monoclinic Rb2InScS4 (P2/m, monoclinic), with the lattice vectors of Rb2YScS4; DFT-HSE06; calculated VBM–CBM gap 2.39 eV